DFT results

A (106)-oriented surface of beta-tellurium dioxide in Pbca (O (out of TeO) termination above TeO (out of TeO2), O, O (out of TeO2), Te (out of TeO) and TeO) was studied in r²SCAN+rVV10, where its surface energy per unit area equals 0.34 J/m^2.
A (10-10)-oriented surface of ruthenium trioxide (RuO3) in P6322 (a half layer of O termination above RuO2) was studied in r²SCAN, where its surface energy per unit area equals 0.57 J/m^2.
The (100) surface of BaNi2Al5 in Immm (ending in BaNi2Al5 over BaNi2Al5) was studied in r²SCAN, where its surface energy per unit area equals 1.35 J/m^2.
Within r²SCAN+U, the (100) surface of Ge2MoO6 in C2/c (ending in half a plane of O over Ge, half a plane of O and O) is found to have a surface energy per unit area of 0.80 J/m^2.
The (100) surface of ErVO4 in I41/amd (ending in O over ErVO2) was studied in r²SCAN, where its surface energy per unit area equals 0.67 J/m^2.
Within r²SCAN+rVV10, the (010) surface of BaSrZnAs2 in Cmc21 (ending in Ba over As) is found to have a surface energy per unit area of 0.82 J/m^2.
A (111)-oriented surface of V3Te in Pm-3n (a half layer of V termination above Te) was studied in r²SCAN, where its surface energy per unit area equals 1.98 J/m^2.
Within r²SCAN, a (10-11)-oriented surface of HfRh4Al3 in R-3m (a half layer of Al termination above Rh and Al) is found to have a surface energy per unit area of 2.15 J/m^2.
Within r²SCAN, a (100)-oriented surface of K4SrU3O12 in Im-3m (a half layer of K4O2 termination above O) is found to have a surface energy per unit area of 0.78 J/m^2.
A (100)-oriented surface of Rb2ZnH4 in Pnma (Rb termination above H) was studied in r²SCAN, where its surface energy per unit area equals 0.28 J/m^2.
The (131) surface of Zr3C2O in C2/m (ending in Zr3C2O over Zr3C2O) was studied in r²SCAN, where its surface energy per unit area equals 1.68 J/m^2.
A (111)-oriented surface of NaAg2 in Fd-3m (a half layer of Ag termination above Na) was studied in r²SCAN, where its surface energy per unit area equals 0.68 J/m^2.